{"compound": "SbTeY₂(110) surface", "space_group": "P4/mmm", "system": "15.3-Å-thick slab", "method": "PBEsol", "WF [eV]": 3.4}
{"compound": "AuCaZn₂", "system": "(010)-oriented film, around 10 Å in thickness, indices relative to the ordered structure's axes, outermost Ca exchanged for Sr", "method": "HSE06", "WF [eV]": 2.4}
{"compound": "Ni₄P₂Ta(001) surface", "space_group": "P4₂/mnm", "system": "8.7-Å-thick slab", "method": "r2SCAN", "WF [eV]": 4.7}
{"compound": "S₃SeTaW", "space_group": "Pm", "system": "two-dimensional structure, 1-layer-thick film", "method": "HSE12+SOC", "remark": "doubtful", "WF [eV]": 5.7}